La3FeAl2O9 [P4/mmm] was studied in LDA, where its density of states within about 0.4 eV of the Fermi level equals 0.185 states/eV per atom and its spin polarisation near the Fermi level equals -56.21 %. Hf2Ti2AlN3 [P63/mmc] (+2% biaxial strain in the (0001) plane) was studied in revTPSS, where its density of states within about 0.4 eV of the Fermi level equals 0.300 states/eV per atom. Within vdW-DF-cx, Ta2TiCo9 [P-3m1] is found to have a density of states within about 0.4 eV of the Fermi level of 1.224 states/eV per atom. L10 MnNi (external pressure of 12 GPa) was studied in PBE (remark: doubtful: the run may have ended in a false, metastable or unconverged electronic or spin state), where its density of states within about 0.4 eV of the Fermi level equals 0.933 states/eV per atom and its largest spin moment on one atom equals 2.755 μB. orthorhombic Hf₂TaNbC₄ [#74] (Imma-ordered, unlike-pair fraction 62%) was studied in WC, where its density of states within about 0.4 eV of the Fermi level equals 0.279 states/eV per atom. monoclinic TiV₃Co₄Si₄ [#6] (uniaxial ε_[100] = +1.6%, ε⊥ = 0) was studied in revTPSS, where its density of states within about 0.4 eV of the Fermi level equals 0.715 states/eV per atom. InB2Sb3 [P3m1] was studied in r2SCAN, where its density of states within about 0.4 eV of the Fermi level equals 0.334 states/eV per atom. orthorhombic Cd₃BiSb [#67] was studied in PBE, where its density of states within about 0.4 eV of the Fermi level equals 0.410 states/eV per atom. WV3SeTe7 [Pm] was studied in optB88-vdW, where its density of states within about 0.4 eV of the Fermi level equals 0.766 states/eV per atom. Within optB88-vdW, hexagonal ordered Hf₀.₃₇₅Zr₀.₆₂₅N [#187] (P-6m2-ordered, unlike-pair fraction 12%) is found to have a density of states within about 0.4 eV of the Fermi level of 0.263 states/eV per atom. Within PBE, orthorhombic Ti₃VO₈ [#65] (remark: doubtful) is found to have a density of states within about 0.4 eV of the Fermi level of 0.283 states/eV per atom and a spin polarisation near the Fermi level of 89.13 %. Within PBEsol, orthorhombic Ta₃WSe₈ [#65] is found to have a density of states within about 0.4 eV of the Fermi level of 0.570 states/eV per atom.